Computed values

formula	space group	system	functional	remark	calculated energy band gap [eV]
In2Al2AsPSb2	Pmm2	-3% uniaxial strain along [100]	PBE0	doubtful: the run may have ended in a false, metastable or unconverged electronic or spin state	0.4
Na₂Ga	I4/mcm, #140	-	DFT-PBE	-	0.0